Computed values

Formula; Symmetry; System; Method; Remark; top zone-centre optical mode [cm^-1]
MgBe2P2; P-3m1; -; r2SCAN; without LO-TO splitting; 530
Si2GeSn; Pmm2; +3% biaxial strain in the (001) plane; LDA; without LO-TO splitting; 426
CdZnO2; P3m1; ε_biax = -2.4% in the (0001) plane; PBEsol; without LO-TO splitting; 560
CaCd2PSb; P3m1; -; MACE-MPA-0 (machine-learned potential); without LO-TO splitting; 194